## bare CoSi2(111), ending in a Si-Co-Si trilayer, surface Co atom (bonded to 7 Si, and to Br of the adsorbate; 0.5 Å below the adsorbate-free surface's top heavy atom) beside reacted HBr (split into Br (on Co and Si) and H (on Co)), coverage 0.91 per nm²
PBEsol ΔSCF on r2SCAN+rVV10 geometries results
remark: its lab check passed, but had no case like this; other products may be lower
Co 2p3/2 chemical shift referenced to the substrate's own Co 2p3/2 line: -0.31 eV

## uncovered (0001) face of cobalt, surface Co atom (bonded to 9 Co, and to O and C of the adsorbate; 0.1 Å above the adsorbate-free surface's top heavy atom; one of 2 alike) beside reacted W(CO)6 (split into C5O5W (on Co) and CO (on Co)), coverage 1.19 per nm²
RPBE ΔSCF on r2SCAN+rVV10 geometries results
remark: its lab check passed, but had no case like this; other products may be lower; about the mean of a spin-split line
Co 2p3/2 chemical shift referenced to the substrate's own Co 2p3/2 line: -0.21 eV